Computed values

formula, space group, system, method, remark, result
KBa3Cr8As8, P-1, -, GGA-PBE, -, largest atomic spin magnetic moment 2.460 Bohr magnetons
Sb2RuFeO6, "C2/m, #12", at 20 GPa, GGA-PBE, doubtful, largest atomic spin magnetic moment 1.835 Bohr magnetons
MgNi3O4, "R-3m, #166", -1.2% biaxial strain in the (11-20) plane, GGA-PBEsol, -, largest atomic spin magnetic moment 1.242 Bohr magnetons; E_strained − E_unstrained 2.847 meV atom⁻¹; ⟨σ∥⟩ (tension positive) -4.264 GPa
ReFe2Si7, "Cmcm, #63", -, GGA-PBE, -, largest atomic spin magnetic moment 0.600 Bohr magnetons
RbTl7Mn2O6, "C2/m, #12", -, PBE+U, -, largest atomic spin magnetic moment 4.450 Bohr magnetons
VSnAs2Cl2, "P2/m, #10", at 0.5 GPa, HSE, -, largest atomic spin magnetic moment 1.438 Bohr magnetons
CuAgCr2Ti2S8, "Imm2, #44", -, DFT-LDA, -, largest atomic spin magnetic moment 2.595 Bohr magnetons
Sr6Ru2MnO12, "C2/m, #12", -, PBE+U, -, largest atomic spin magnetic moment 3.770 Bohr magnetons
MnZn5O6, "Cm, #8", -, PBEsol+U, not the ground state, largest atomic spin magnetic moment 4.570 Bohr magnetons
Mn2ZrTiO6, R3, "+3.6% biaxial strain in the (0001) plane, other dimensions held", LDA+U, not the ground state, largest atomic spin magnetic moment 4.606 Bohr magnetons
TiYSc2O6, "R32, #155", -, BLYP, -, largest atomic spin magnetic moment 0.888 Bohr magnetons
NaYMnO4, "Pbcm, #57", -, PBE+U, -, largest atomic spin magnetic moment 2.980 Bohr magnetons